DFT results

Compound, Space group, Functional, Volume [Å³/atom]
Be5Se3S2, Cmc21, HSE, 15.9